Calculated properties

Calculations on rhombohedral CaNi12B6 (R-3m, No. 166) (at the r2SCAN equilibrium geometry) with DFT-HSE06 yield a mean Fermi velocity vF of 4.12 ×10⁵ m/s.
Calculations on the reaction Si-H + H2S → Si-SH + H2 of one molecule with one Si-H bond in a-SiCN:H with 39 at.% H (modeled as Si36N22C28H54) (scissile bond 1.49 Å, one site picked for a low-lying TS, Si reaction center bound to 1 H, 2 N and 1 C, departing H bound to 1 Si) with transition-state theory on r2SCAN+rVV10 (remark: not checked against measurements; the glass is a bond-switching model; other bonds change too; no tunnelling or back reaction) yield a log10(A/s⁻¹) at 25 °C (ZPE term included in A) of 12.1, a log₁₀ k (k in s⁻¹, from the reactant complex, 400 °C) of -1.9, a base-10 logarithm of the per-bond reaction rate in s⁻¹ under equilibrium with the gas phase (p = 1 bar, T = 400 °C) of -5.0, a log10(A/s⁻¹) at 400 °C (ZPE term included in A) of 11.8, a log₁₀ k (k in s⁻¹, from the reactant complex, 900 °C) of 4.0 and a base-10 logarithm of the per-bond reaction rate in s⁻¹ under equilibrium with the gas phase (p = 1 bar, T = 900 °C) of -0.2.
Calculations on a Si atom (bonded to 1 F at 1.60 Å and 3 C at 1.87 to 1.89 Å; bonded to the added F; 0.7 Å into the 4H-SiC from the interface at the Si face (0001) of 4H-SiC) at a Si dangling bond (backed by three C) with added F (charge 0; 0.1 Å into the amorphous SiO2 from the interface at the Si face (0001) of 4H-SiC) in a stack of model 3 of SiO2 on polar 4H-SiC surfaces with HSE06 ΔSCF (remark: atoms' shifts narrowly missed their lab check; one small model of the interface; the frozen core made Si's shifts 12% too large in test molecules) yield a Si 2p binding energy shift with respect to the same atom without the defect of 0.88 eV.
Calculations on Ca-alloyed RP Sr3Ti2O7 (1 Sr → Ca per 2 f.u.) (stress-free, space group P1, the ideal Ruddlesden-Popper cell's axes a ≤ b, single domain at 0 K and fixed strain) with r2SCAN+rVV10 with PBEsol's Born charges and ε∞ (remark: this method missed its lab check; the cell is polar, so this may be a frozen ferroelectric's response) yield a mean static relative permittivity of 88.3, a total (electronic + ionic) dielectric constant along a of 134, a static dielectric tensor component εbb of 100 and a static εr along c of 30.5.
With LAK on r2SCAN geometries, we obtain for an O atom (bonded to 1 Ga and 2 Zn; 3.35 Å from the defect) at interstitial H (charge +1; as a hydroxyl; nearest metals Ga at 2.5 Å, Zn at 2.6 Å, In at 2.8 Å, In at 2.8 Å and In at 3.0 Å) in amorphous oxide with a metal composition of In:Ga:Zn = 2:2:1 (remark: such values missed their lab check; a learned potential made the glass) a C_Q(¹⁷O) of 3.16 MHz.
With transition-state theory on ωB97M(2)//PBE0-D3(BJ), we obtain for the gas-phase reaction AsH2(vinyl) → AsH + C2H4 (remark: not checked against measurements; the products need a change of spin) a log10 k∞ (s⁻¹) at 200 °C of -7.6, a log10 k∞ (s⁻¹) at 300 °C of -3.9 and a log10 k∞ (s⁻¹) at 400 °C of -1.3.
With DFT (LDA), we obtain for Ce-doped monoclinic ZrO2 (P21/c) with 6.25% of cation sites substituted (coherent with the (001) plane of the polar phase at -1% biaxial strain, in its own most stable orientation, one SQS supercell (Zr30Ce2O64)) (remark: not checked against measurements) a min(apc, bpc, cpc) of 4.993 Å, a bpc (apc ≤ bpc ≤ cpc) of 5.177 Å and a maximum pseudocubic lattice parameter of 5.300 Å.
With ωB97M-V//ωB97X-D3(BJ), we obtain for the pre-reaction complex in the gas-phase reaction of MoCl5 with cyclo[OSiH2OSiH2] to give Mo(OSiH2OSiH2Cl)Cl4 (doublet; second reactant: a molecular model of a siloxane ring of two Si; surface modeled: silica) (remark: not checked against measurements) an enthalpy relative to the separated reactants at 298 K of -84.5 kJ/mol.
With ωB97M-V//ωB97X-D3(BJ), we obtain for gaseous Ni(OMe) (name: methoxonickel) (remark: not checked against measurements; a ground state's spin is unsure; an electronic state is unsure; not a one-electron transition, so may not be a spectrum's first strong band) a vertical detachment energy (VDE) of the anion of 1.23 eV.
Calculations on the magnesium–fluorine complex (Mg_Zn–F_i) in monoclinic InGaZnO4 (P2/m, No. 10) (ordered cations, ground-state configuration in each charge state) with DD-r2SCAN (remark: not checked against measurements) yield a lowest principal value of the elastic dipole tensor for q = -1, EF = E_VBM (positive = expansive) of 0.9 eV, a median eigenvalue of Pij for q = -1 and EF = Ev (positive = lattice expansion) of 10.3 eV and a maximum eigenvalue of the elastic dipole tensor Pij for q = -1 and EF = E_VBM (positive = expansive) of 13.4 eV.
With DFT-r2SCAN, we obtain for P-4m2 Si3Ge with 7.5×10²⁰ Sb atoms/cm³ occupying 6.25% of the Ge positions (ordered alloy supercell, periodic charge-neutral doping, pristine r2SCAN lattice constants, SOC not included) (remark: the same calculation in HSE06 missed its lab check) a free-carrier optical mass for light polarised along c (rigid-band host, equal electron concentration) of 0.426 m0 and a m_opt,⊥c (undoped host, RBA, matched electron concentration) of 0.453 m0.
With binary-encounter-Bethe (BEB) theory on Hartree-Fock orbitals with an ωB97M-V threshold, we obtain for gaseous CaMe2 (name: dimethylcalcium) (remark: not checked against measurements) a total electron-impact ionization cross section Q_ion(8 eV) of 0.137 Å², a total electron-impact ionization cross section Q_ion(10 eV) of 0.919 Å², a total electron-impact ionization cross section Q_ion(12 eV) of 1.85 Å², a total electron-impact ionization cross section Q_ion(15 eV) of 3.65 Å², a total electron-impact ionization cross section Q_ion(20 eV) of 6.35 Å² and a total electron-impact ionization cross section Q_ion(30 eV) of 9.43 Å².